Simulation summary

Crystal; Space group; Theory; Result
As4NiPd3TiZr2; Pm, #6; r2SCAN; "average Bader volume per Zr atom 13.7 Å3; average Bader volume per Ti atom 10.8 Å3; average Bader volume per Ni atom 13.0 Å3; average Bader volume per Pd atom 17.9 Å3; average Bader volume per As atom 20.8 Å3"
CdF12Fr2Zn3; R-3m, #166; r2SCAN; "average Bader volume per Fr atom 41.2 Å3; average Bader volume per Cd atom 13.8 Å3; average Bader volume per Zn atom 7.5 Å3; average Bader volume per F atom 14.5 Å3"
Cu3MnS4; P-43m, #215; r2SCAN; "average Bader volume per Cu atom 13.5 Å3; average Bader volume per Mn atom 9.7 Å3; average Bader volume per S atom 26.9 Å3"
VMo3Rh6; P21/m; r2SCAN; "average Bader volume per V atom 9.8 Å3; average Bader volume per Mo atom 13.2 Å3; average Bader volume per Rh atom 15.3 Å3"
CsCu2F7; C2/c, #15; r2SCAN; "average Bader volume per Cs atom 33.6 Å3; average Bader volume per Cu atom 8.4 Å3; average Bader volume per F atom 14.8 Å3"
MgPt6Ge; P4/mmm; r2SCAN; "average Bader volume per Mg atom 4.9 Å3; average Bader volume per Pt atom 17.4 Å3; average Bader volume per Ge atom 11.9 Å3"
Pr2NiCoO6; R-3; r²SCAN+U; "average Bader volume per Pr atom 16.0 Å3; average Bader volume per Ni atom 7.7 Å3; average Bader volume per Co atom 6.6 Å3; average Bader volume per O atom 11.0 Å3"
Ti3TaC2As2; P3m1; r2SCAN; "average Bader volume per Ti atom 9.0 Å3; average Bader volume per Ta atom 12.4 Å3; average Bader volume per C atom 13.4 Å3; average Bader volume per As atom 20.9 Å3"
NbPV; Pnma, #62; r2SCAN; "average Bader volume per Nb atom 14.2 Å3; average Bader volume per V atom 10.4 Å3; average Bader volume per P atom 17.2 Å3"
Ni2Zn; P2/m, #10; r2SCAN; "average Bader volume per Ni atom 11.4 Å3; average Bader volume per Zn atom 10.8 Å3"
F4MnNa; P21/c, #14; r²SCAN+U; "average Bader volume per Na atom 8.3 Å3; average Bader volume per Mn atom 7.8 Å3; average Bader volume per F atom 15.3 Å3"
Ag2Ca4Pt; R-3m, #166; r2SCAN; "average Bader volume per Ca atom 16.2 Å3; average Bader volume per Pt atom 36.1 Å3; average Bader volume per Ag atom 43.5 Å3"
Ba2Pt12Ga7; P-6; r2SCAN; "average Bader volume per Ba atom 22.4 Å3; average Bader volume per Pt atom 20.0 Å3; average Bader volume per Ga atom 11.8 Å3"
LaLi2O7Ta2; I4/mmm, #139; r2SCAN; "average Bader volume per Li atom 3.3 Å3; average Bader volume per La atom 17.5 Å3; average Bader volume per Ta atom 9.6 Å3; average Bader volume per O atom 14.4 Å3"
Co3Si2Y; P6/mmm, #191; r2SCAN; "average Bader volume per Y atom 14.0 Å3; average Bader volume per Co atom 13.7 Å3; average Bader volume per Si atom 12.4 Å3"
Ca3NPd; Pmma, #51; r2SCAN; "average Bader volume per Ca atom 15.9 Å3; average Bader volume per Pd atom 40.6 Å3; average Bader volume per N atom 21.1 Å3"
Ca2PdCu3Ge4; P-4m2; r2SCAN; "average Bader volume per Ca atom 13.7 Å3; average Bader volume per Pd atom 20.4 Å3; average Bader volume per Cu atom 15.8 Å3; average Bader volume per Ge atom 20.3 Å3"
ThNiAl4Si2; P4/mmm; r2SCAN; "average Bader volume per Th atom 22.8 Å3; average Bader volume per Ni atom 30.0 Å3; average Bader volume per Al atom 8.1 Å3; average Bader volume per Si atom 26.1 Å3"
Ca2In4LaSr; R-3m, #166; r2SCAN; "average Bader volume per Sr atom 20.9 Å3; average Bader volume per Ca atom 16.0 Å3; average Bader volume per La atom 26.6 Å3; average Bader volume per In atom 40.7 Å3"
Cr2Se6Ta; C2/m, #12; r²SCAN+rVV10; "average Bader volume per Cr atom 10.2 Å3; average Bader volume per Ta atom 13.0 Å3; average Bader volume per Se atom 27.4 Å3"
Rh2AuZn3; P4/mmm; r2SCAN; "average Bader volume per Rh atom 16.4 Å3; average Bader volume per Au atom 19.1 Å3; average Bader volume per Zn atom 10.7 Å3"
BaCuFeLuO5; P4mm, #99; r²SCAN+U; "average Bader volume per Ba atom 22.2 Å3; average Bader volume per Lu atom 11.5 Å3; average Bader volume per Cu atom 9.7 Å3; average Bader volume per Fe atom 8.4 Å3; average Bader volume per O atom 12.5 Å3"
C4CoY2; Ibam, #72; r2SCAN; "average Bader volume per Y atom 13.8 Å3; average Bader volume per Co atom 11.7 Å3; average Bader volume per C atom 12.8 Å3"
ZrTi3In3; P63/m; r2SCAN; "average Bader volume per Zr atom 18.2 Å3; average Bader volume per Ti atom 15.3 Å3; average Bader volume per In atom 25.2 Å3"
Cs2CoCrS4; Fddd; r²SCAN+rVV10; "average Bader volume per Cs atom 37.2 Å3; average Bader volume per Co atom 12.4 Å3; average Bader volume per Cr atom 10.3 Å3; average Bader volume per S atom 32.2 Å3"
MgZr2Pd9; P4/mmm; r2SCAN; "average Bader volume per Mg atom 5.6 Å3; average Bader volume per Zr atom 12.4 Å3; average Bader volume per Pd atom 17.6 Å3"
Ag2BaGeS2Se2; C2, #5; r²SCAN+rVV10; "average Bader volume per Ag atom 21.7 Å3; average Bader volume per Ba atom 26.6 Å3; average Bader volume per Ge atom 13.7 Å3; average Bader volume per Se atom 30.3 Å3; average Bader volume per S atom 27.2 Å3"
Ba5Bi3F; I4/mcm; r²SCAN+rVV10; "average Bader volume per Ba atom 31.4 Å3; average Bader volume per Bi atom 59.7 Å3; average Bader volume per F atom 16.5 Å3"
CeRhSi; Pnma, #62; r2SCAN; "average Bader volume per Ce atom 19.2 Å3; average Bader volume per Rh atom 19.8 Å3; average Bader volume per Si atom 16.3 Å3"
Ga2NiPtTi2; P-6m2, #187; r2SCAN; "average Bader volume per Ti atom 10.4 Å3; average Bader volume per Ni atom 15.5 Å3; average Bader volume per Pt atom 22.1 Å3; average Bader volume per Ga atom 14.3 Å3"
Au2La3Ru; Cmmm, #65; r2SCAN; "average Bader volume per La atom 22.1 Å3; average Bader volume per Ru atom 26.5 Å3; average Bader volume per Au atom 29.7 Å3"
Sc8HfZr2; C2/m; r2SCAN; "average Bader volume per Sc atom 19.6 Å3; average Bader volume per Hf atom 38.2 Å3; average Bader volume per Zr atom 36.4 Å3"